Simulation summary

* indium gallium oxide (amorphous, 1 In per 1 Ga), O atom (neighbours In at 2.04 Å (which has 5 O), In at 2.07 Å (5 O), In at 2.10 Å (5 O); 2.58 Å from the defect) at an O vacancy (charge +2; the missing O was bonded to 3 In and 1 Ga; nearest metals In at 2.4 Å, In at 2.5 Å, Ga at 2.7 Å, In at 2.7 Å and Ga at 3.2 Å), broadening width 1 eV, energies corrected to reproduce the experimental peak in ZnO: r²SCAN with a full core hole (remark: not checked against measurements; a learned potential made the glass; the structure isn't a minimum in HSE06) O K-edge XANES peak height (absolute cross section, peak 1 of 4) 0.97 Mb, absolute height of the 2nd of 4 peaks in the oxygen K-edge absorption spectrum 0.70 Mb, maximum cross-section of the 3rd of 4 peaks in the O K-edge absorption spectrum 0.79 Mb, O K-edge NEXAFS peak height (absolute cross section, 4th of 4 peaks) 0.47 Mb
* indium gallium oxide (amorphous, 2 In per 1 Ga), O atom (of a hydroxyl; neighbours Ga at 2.04 Å (which has 6 O), In at 2.32 Å (5 O), In at 2.39 Å (6 O); H at 0.971 Å; 0.97 Å from the defect) at interstitial H (charge +1; as a hydroxyl; nearest metals Ga at 2.4 Å, In at 2.6 Å, Ga at 2.9 Å, In at 2.9 Å and In at 3.1 Å), broadening width 1 eV, energies corrected to reproduce the experimental peak in ZnO: LAK with a full core hole on r²SCAN geometries (remark: not checked against measurements; a learned potential made the glass) O K-edge XANES peak height (absolute cross section, peak 1 of 3) 1.58 Mb, absolute height of the 2nd of 3 peaks in the oxygen K-edge absorption spectrum 0.75 Mb, maximum cross-section of the 3rd of 3 peaks in the O K-edge absorption spectrum 0.67 Mb